- ZrHO in No. 216: WC (remark: doubtful: it includes the strain energy of another functional's geometry) energy of mixing from ZrH2 and ZrO2 in the Fm-3m structure 221.6 meV/atom